According to r²SCAN+rVV10, the reaction GeCl3* + H* → GeCl2* + HCl(g) (elimination from an adsorbed fragment; the group's Cl leaves with the other site's H) at neighbouring atoms of two dimers in one row (Ge-GeCl3 and Ge-H) on otherwise hydrogen-terminated Si(001)-2×1 surface (in-plane supercell area of 2.36 nm²) (remark: not checked against measurements; the path's product lies well above the lowest) has a ΔE_rxn (to separated products) of 2.35 eV, a reaction energy to the bound products, pre-desorption of 2.11 eV and an energy cost of releasing the product molecule from the surface into the gas phase of 0.23 eV.

At the LAK on r²SCAN geometries level, a Zn atom (neighbours O at 2.05, 2.10, 2.12 and 2.14 Å; H at 1.74 Å; nearest metal Ga at 2.87 Å; 1.74 Å from the defect) at interstitial H (charge -1; as H on metal; nearest metals Zn at 1.7 Å, Zn at 2.0 Å, In at 2.4 Å, In at 2.8 Å and Ga at 3.6 Å) in amorphous In-Ga-Zn oxide (In:Ga:Zn = 2:3:1) (remark: such values missed their lab check; a learned potential made the glass; usually not the lowest form at this charge; includes a lasting rearrangement of the glass) shows a zinc-67 quadrupolar coupling C_Q of 13.1 MHz and a quadrupole asymmetry parameter η of 0.59.

At the HSE06-D3(BJ)//r²SCAN+rVV10 level, the etch step (*O)2SiF2 + Cl(g) → (*O)SiClF2 + *O• (Cl• breaking the Si-O back bond, from the Si side) on α-quartz SiO2(0001) surface with a coverage of 9.7 F per nm² (surface area of 1.44 nm² per cell) (remark: not checked against measurements; without the halogen atom's spin-orbit coupling) shows an adsorption energy of the reactant in the initial state, negative when bound of -0.15 eV and an energy change from the separated reactants to the product of 1.17 eV.

According to HSE06, a Hf_Si-V_N pair in β-Si3N4 (on N bonded to 3 Si at 1.73 Å on average, magnetization 1 μB per cell at charge 0 and 0 μB per cell at charge -1) has a ΔQ (0/-1) of 1.63 amu^½ Å and a maximum displacement of any atom between the q = 0 and q = -1 geometries of 0.11 Å.

At the r2SCAN level, a freestanding 0.43-nm-diameter nanowire oriented along the [001] direction of PdSi [Pnma] (6 atoms per unit cell, composition Pd3Si3) (remark: not checked against measurements; partly reconstructed from the ideal cut) shows a per-atom excess energy E_exc vs. bulk (0 K) of 1.377 eV per atom and an excess energy normalized by the nominal surface area at 0 K of 1.60 J/m^2.

According to optB88-vdW//rev-vdW-DF2, dissociation of H from adsorbed SiHOC(CH3)(CHC(CH3)(O)), leaving SiOC(CH3)(CHC(CH3)(O))* with H* also adsorbed, at Ir(100) (remark: not checked against measurements) has a reaction energy at infinite separation of the adsorbed species of -0.28 eV.

According to HSE06, N on O's site next to Ta on Hf's site in HfZrO4 [Pc] (polar orthorhombic phase, Hf and Zr in alternate (001) planes, charge +1, spin 1/2, on the O site with 2 Hf and 1 Zr at a mean 2.11 Å, about C1 symmetry, nucleus: N with 1 Ta at 2.00 Å, 1 Hf at 2.25 Å and 1 Zr at 2.28 Å, part of the defect and with the most spin) (remark: this charge is never the stable one) has a p-orbital spin population in the atom's PAW sphere of 0.525 electrons.

According to r²SCAN with semicore states, an O atom (bonded to 1 In and 2 Ga at 1.86 to 2.17 Å) in amorphous In-Ga mixed oxide with a molar In-to-Ga ratio of 1:1 (pristine, quenched model 8) (remark: such values missed their lab check; a learned potential made the glass) has a ¹⁷O quadrupole coupling constant (C_Q) of 5.02 MHz.

According to dielectric-dependent range-separated hybrid r²SCAN, S-site Sb in free-standing 1T-ZrS2 single layer (remark: such values missed their lab check) has a (+1/+2) CTL above the VBM of 1.34 eV, a (+1/+2) CTL below the CBM of 1.52 eV, a (+2/+1) charge transition level relative to the vacuum level of -6.17 eV, a (0/+1) CTL above the VBM of 1.54 eV, a (0/+1) CTL below the CBM of 1.32 eV and a (+1/0) charge transition level relative to the vacuum level of -5.97 eV.

At the r2SCAN level, B_i in Hf [P63/mmc] (energetically preferred site, B with 6 neighboring Hf) shows a smallest ħω of the three localized B modes in a rigid host lattice of 71 meV, an intermediate ħω of the three localized B modes in a rigid host lattice of 71 meV and a ħω_max of the three B modes (fixed host) of 74 meV.

According to r²SCAN+rVV10 with HSE06 band edges, Bi_Ga in GaAlSb2 [P-4m2] (ordered structure, atoms exchanged with the bulk elements) (remark: not checked against measurements) has a formation energy with the Fermi level at midgap of 1.70 eV and a defect charge state q (EF at midgap) of 0.00 e.

At the RPBE//rev-vdW-DF2 level, the reaction CH3* → CH2* + H* on Si-terminated NiSi2(111) precovered with 5.2 CH3 per nm² (in-plane cell area 1.15 nm²) shows an intrinsic activation energy of the surface step, from the adsorbed reactant of 1.77 eV, a reverse activation energy relative to the separately adsorbed products of 0.80 eV and a coverage-induced shift of the transition-state energy from its clean-surface value, both relative to the gas phase of 0.21 eV.

At the PBEsol on r²SCAN geometries level, vanadium diffusing by the vacancy mechanism in TiAl3 [I4/mmm] (begun from V on an Al site and an Al vacancy, lowest pair configuration with V relocated to an Ti site) (remark: the same calculation in r2SCAN missed its lab check; a lower, disordered structure isn't counted; an upper bound) shows an activation energy of diffusion at a fixed vacancy concentration of 0.93 eV.

According to optB88-vdW//rev-vdW-DF2, the reaction Mo(N(CH3)2)* → Mo* + N(CH3)2* on Mo/Si-terminated tetragonal MoSi2(110) (remark: this method puts whole depositions too far uphill) has a reaction energy at infinite separation of the adsorbed species of 0.60 eV.

At the r2SCAN level, an added oxygen atom in amorphous Ti42C17N41 (single structural model, most stable position, neighboring titanium atoms at 1.98, 2.10, 2.13 and 2.14 Å, no zero-point correction) (remark: not checked against measurements; a most stable site has a host atom moved to another place, and a lower one may have been missed; a learned potential made the glass) shows a solution energy E_sol at the lowest-energy site (per atom, referenced to triplet O2 gas) of -4.48 eV.

According to r2SCAN, the polar Pca2₁ phase of HfO2 with 12.5 cat.% Y and compensating vacancies on 3.12% of O sites, the Y filling adjacent cation planes perpendicular to b in turn (at zero stress, Hf28Y4O62 supercell without domain walls, tensor axes: 1 long axis, 3 along P (P = 0 in fluorite)) (remark: not checked against measurements) has a stiffness coefficient C44 of 80 GPa, a stiffness coefficient C55 of 66 GPa and a stiffness coefficient C66 of 103 GPa.

According to r²SCAN + one-dimensional multiphonon theory with HSE06 coupling, Pb_Zn in wurtzite ZnO (net magnetization 1 μB (q = +1), 0 μB (q = 0)) (remark: near or past the s-wave limit, so it only shows fast capture; such values missed their lab check badly, and real capture can be far faster) has an electron capture cross section by direct multiphonon emission at room temperature for the defect in charge state +1 of 1.7e-12 cm².

According to RPBE//r²SCAN+rVV10, the reaction H2O → OH* + H* (dissociative adsorption) on clean Si(100) with a buckled-dimer p(2×2) reconstruction (in-plane supercell area of 1.18 nm²) (remark: not checked against measurements) has a pre-reaction adsorption energy (negative = energetically favorable) of -0.45 eV and a reaction energy from the separated reactants to the product, at the best site found of -2.10 eV.

According to HSE06, interstitial H near the interface of Al2O3 on Ge(001) (0.2 Å into the Ge from interface 1, the upper (001) face of Ge against Al2O3, bonded to 1 O at charge +1, bonded to 1 Ge at charge -1) (remark: one site in one model; one charge is only metastable; its depth differs with its charge; this method missed its lab check) has a trap energy ET − EV for the +1/-1 transition, referenced to the Ge valence band of 0.84 eV, a trap depth below the Ge conduction band, +1/-1 transition of -0.18 eV, a (+1/-1) charge transition level above the VBM of amorphous Al2O3 of 3.12 eV and a (+1/-1) charge transition level below the CBM of amorphous Al2O3 of 2.32 eV.

At the LDA level, zinc-doped tetragonal ZrO2 (space group P42/nmc) with Zn on 3.12% of its cation sites and compensating vacancies on 1.56% of its O sites (-2% biaxial strain relative to the polar phase's (111) plane, lowest-energy orientation for this phase, one Zr31ZnO63 SQS cell) (remark: the same calculation in r2SCAN+rVV10 missed its lab check) shows a relative energy (polar Pca2_1 film = 0) of -22.2 meV per formula unit.

At the r²SCAN+rVV10 level, a Si atom (bonded to 2 H and 2 N) of intact adsorbed SiH2(NHtBu)2 on uncovered (0001) face of ruthenium (surface coverage 0.63 nm⁻²) (remark: at best metastable, as a reacted form is lower) shows an interatomic distance between bonded Si and H atoms of 1.48 Å, a smallest bond length d(Si–N) of 1.72 Å, a longest Si–N bond length of 1.73 Å and a vertical position with respect to the top non-H surface atom prior to adsorption of 4.9 Å.

At the r²SCAN+rVV10 level, Pca2₁ HfO2 with 6.25% Sn on the cation sites (-2% biaxially strained (001) film, disorder represented by a single Hf30Sn2O64 SQS, concerted polarization flip, polar and spacer layers exchanging roles) (remark: this method missed its lab check; real films switch at far lower fields) shows an ideal coercive field from the steepest point of the switching energy profile, forward of 20.4 MV/cm and an Ec,int from the path's maximum slope, backward direction of 20.5 MV/cm.

According to PBE0-D3(BJ)//ωB97X-D3(BJ), the gas-phase dissociation In(NH2)(NHtBu)2 → In(NH2)(NHtBu) + NHtBu (remark: not checked against measurements) has a bond dissociation energy (BDE) at 0 K of 2.64 eV.

According to RPBE//rev-vdW-DF2, the decomposition of Al(N(CH3)2)2Cl* to Al(N(CH3)2)Cl* and N(CH3)2* on the Al/Ru-terminated (110) surface of RuAl (remark: this method puts whole depositions too far uphill) has a reaction energy at infinite separation of the adsorbed species of 0.30 eV.